m-hafnia, Ta–H defect pair (Ta<sub>Hf</sub>–H<sub>i</sub>), defect charge of 0 / r2SCAN meta-GGA (remark: such values missed their lab check, which had only other elements) / Hf 4f XPS binding energy shift from the pristine host (initial-state approximation, one atom 2.7 Å away from the defect center) 0.15 eV / Hf 4f XPS binding energy shift from the pristine host (initial-state approximation, one atom 3.1 Å away from the defect center) 0.00 eV / Hf 4f XPS binding energy shift from the pristine host (initial-state approximation, one atom 3.5 Å away from the defect center) 0.04 eV / Hf 4f XPS binding energy shift from the pristine host (initial-state approximation, one atom 3.6 Å away from the defect center) 0.12 eV / hafnium 4f initial-state core-level shift (CLS) in binding energy with respect to the pristine crystal, for the one atom with the lower value among 2 inequivalent types 3.7 Å from the center of the defect -0.14 eV / initial-state Hf 4f core-level shift (CLS, binding-energy scale) from pristine bulk for one atom in the shell 3.7 Å from the defect center, higher in value of the shell's 2 site classes 0.00 eV